First-principles data

According to LAK, tetragonal LaIr$_2$B$_2$C (space group I4/mmm) (structure optimized with r2SCAN) has a ρ₀λ product along a (constant mean free path approximation) of 11.2 ×10⁻¹⁶ Ω m², a (ρ₀λ)_c, constant mean free path of 18.5 ×10⁻¹⁶ Ω m² and a resistivity × mean free path (constant MFP, based on direction-averaged conductivity) of 12.9 ×10⁻¹⁶ Ω m².

At the DFT-r2SCAN level, tetragonal Ta$_2$CrB$_2$ (space group P4/mbm) (structure optimized with r2SCAN) shows a ρ₀λ product along a (constant mean free path approximation) of 34.7 ×10⁻¹⁶ Ω m², a (ρ₀λ)_c, constant mean free path of 21.5 ×10⁻¹⁶ Ω m² and a resistivity × mean free path (constant MFP, based on direction-averaged conductivity) of 28.8 ×10⁻¹⁶ Ω m².

At the LAK level, tetragonal Pt$_3$Ge (space group I4/mcm) (structure optimized with r2SCAN) (remark: the lattice has imaginary phonons at 295 K in one or more functionals) shows a ρ₀λ product along a (constant mean free path approximation) of 58.2 ×10⁻¹⁶ Ω m², a (ρ₀λ)_c, constant mean free path of 59.9 ×10⁻¹⁶ Ω m² and a resistivity × mean free path (constant MFP, based on direction-averaged conductivity) of 58.8 ×10⁻¹⁶ Ω m².

At the DFT-r2SCAN level, Pd3Pb2As (space group Cmc21) (r2SCAN structure, axes c < b < a) shows a ρ₀λ product along a (constant mean free path approximation) of 27.0 ×10⁻¹⁶ Ω m², a (ρ₀λ)_b, constant mean free path of 22.9 ×10⁻¹⁶ Ω m², a (ρ₀λ)_c, constant mean free path of 22.9 ×10⁻¹⁶ Ω m² and a resistivity × mean free path (constant MFP, based on direction-averaged conductivity) of 24.1 ×10⁻¹⁶ Ω m².

At the LAK level, orthorhombic Ba$_3$Ge$_5$ (space group Cmcm) (crystal structure from r2SCAN, cell edges b, a, c in order of increasing length) shows a ρ₀λ product along a (constant mean free path approximation) of 39.4 ×10⁻¹⁶ Ω m², a (ρ₀λ)_b, constant mean free path of 39.8 ×10⁻¹⁶ Ω m², a (ρ₀λ)_c, constant mean free path of 32.8 ×10⁻¹⁶ Ω m² and a resistivity × mean free path (constant MFP, based on direction-averaged conductivity) of 37.0 ×10⁻¹⁶ Ω m².

At the DFT-r2SCAN level, hexagonal Nb$_3$Se$_4$ (space group P6$_3$/m) (structure optimized with r2SCAN) shows a ρ₀λ product along a (constant mean free path approximation) of 299 ×10⁻¹⁶ Ω m², a (ρ₀λ)_c, constant mean free path of 17.5 ×10⁻¹⁶ Ω m² and a resistivity × mean free path (constant MFP, based on direction-averaged conductivity) of 47.0 ×10⁻¹⁶ Ω m².

According to DFT-r2SCAN, covellite CuS (space group P63/mmc) (r2SCAN structure) has a ρ₀λ product along a (constant mean free path approximation) of 15.6 ×10⁻¹⁶ Ω m², a (ρ₀λ)_c, constant mean free path of 121 ×10⁻¹⁶ Ω m² and a resistivity × mean free path (constant MFP, based on direction-averaged conductivity) of 22.0 ×10⁻¹⁶ Ω m².

According to LAK, cubic HfRh$_3$B (space group Pm$\bar{3}$m) (structure optimized with r2SCAN) (remark: its Fermi surface is small, so slight doping could change this greatly; it has a gap, or nearly one, in some functional, so may be no metal) has a ρλ at constant λ of 735 ×10⁻¹⁶ Ω m².

At the DFT-r2SCAN level, Ni2ZrAl (space group Fm-3m) (r2SCAN structure) (remark: the lattice has imaginary phonons at 295 K in one or more functionals) shows a ρλ at constant λ of 9.51 ×10⁻¹⁶ Ω m².

According to r²SCAN with spin–orbit coupling, hexagonal SnNbS$_2$ (space group P6$_3$/mmc) (structure optimized with r2SCAN) has a ρ₀λ product along a (constant mean free path approximation) of 17.7 ×10⁻¹⁶ Ω m², a (ρ₀λ)_c, constant mean free path of 73.3 ×10⁻¹⁶ Ω m² and a resistivity × mean free path (constant MFP, based on direction-averaged conductivity) of 23.7 ×10⁻¹⁶ Ω m².

According to LAK, Chevrel phase InMo$_6$Se$_8$ (structure optimized with r2SCAN) has a ρ₀λ product along a (constant mean free path approximation) of 44.2 ×10⁻¹⁶ Ω m², a (ρ₀λ)_c, constant mean free path of 39.9 ×10⁻¹⁶ Ω m² and a resistivity × mean free path (constant MFP, based on direction-averaged conductivity) of 42.7 ×10⁻¹⁶ Ω m².

At the DFT-r2SCAN level, tetragonal Y$_5$Ni$_2$Bi (space group I4/mcm) (structure optimized with r2SCAN) shows a ρ₀λ product along a (constant mean free path approximation) of 30.6 ×10⁻¹⁶ Ω m², a (ρ₀λ)_c, constant mean free path of 29.5 ×10⁻¹⁶ Ω m² and a resistivity × mean free path (constant MFP, based on direction-averaged conductivity) of 30.2 ×10⁻¹⁶ Ω m².

At the DFT-PBEsol level, orthorhombic LaRe$_2$Si$_2$ (space group Imma) (r2SCAN-relaxed structure, a < b < c) shows a ρ₀λ product along a (constant mean free path approximation) of 21.9 ×10⁻¹⁶ Ω m², a (ρ₀λ)_b, constant mean free path of 26.9 ×10⁻¹⁶ Ω m², a (ρ₀λ)_c, constant mean free path of 99.2 ×10⁻¹⁶ Ω m² and a resistivity × mean free path (constant MFP, based on direction-averaged conductivity) of 32.3 ×10⁻¹⁶ Ω m².

At the DFT-r2SCAN level, orthorhombic TaRhTe$_4$ (space group Pmn2$_1$) (r2SCAN-relaxed structure, a < b < c) (remark: without dispersion, so weakly bound layers or chains may lie too far apart; its Fermi surface is small, so slight doping could change this greatly) shows a ρ₀λ product along a (constant mean free path approximation) of 90.6 ×10⁻¹⁶ Ω m², a (ρ₀λ)_b, constant mean free path of 511 ×10⁻¹⁶ Ω m², a (ρ₀λ)_c, constant mean free path of 378 ×10⁻¹⁶ Ω m² and a resistivity × mean free path (constant MFP, based on direction-averaged conductivity) of 192 ×10⁻¹⁶ Ω m².

At the r²SCAN with spin–orbit coupling level, orthorhombic WTe$_2$ (r2SCAN-relaxed structure, a < b < c) (remark: without dispersion, so weakly bound layers or chains may lie too far apart; its Fermi surface is small, so slight doping could change this greatly) shows a ρ₀λ product along a (constant mean free path approximation) of 252 ×10⁻¹⁶ Ω m², a (ρ₀λ)_b, constant mean free path of 202 ×10⁻¹⁶ Ω m², a (ρ₀λ)_c, constant mean free path of 1320 ×10⁻¹⁶ Ω m² and a resistivity × mean free path (constant MFP, based on direction-averaged conductivity) of 311 ×10⁻¹⁶ Ω m².

At the DFT-HSE06 level, orthorhombic Rb$_2$Au$_3$ (space group Immm) (r2SCAN-relaxed structure, a < b < c) shows a ρ₀λ product along a (constant mean free path approximation) of 23.7 ×10⁻¹⁶ Ω m², a (ρ₀λ)_b, constant mean free path of 23.1 ×10⁻¹⁶ Ω m², a (ρ₀λ)_c, constant mean free path of 74.1 ×10⁻¹⁶ Ω m² and a resistivity × mean free path (constant MFP, based on direction-averaged conductivity) of 30.3 ×10⁻¹⁶ Ω m².